First-principles data

Crystal & System & Functional & Remark & Highest occupied level of the slab (relative to vacuum) [eV] & Lowest unoccupied level of the slab (relative to vacuum) [eV] \\
\hline
amorphous SiO₂ surface with an OH density of 4.1 nm⁻² & full inhibitor layer of 2,2,6,6-tetramethyl-3,5-heptanedione (enol) (bound by Hthd + OH* → C11H19O2* + H2O), 1.45 nm² cell, 1.4 molecules per nm² & r2SCAN+rVV10 & one patch of a glass that a learned potential made; the full layer is unfavourable at 200 °C and 100 Pa; the slab has a lower form & -5.50 & -2.46 \\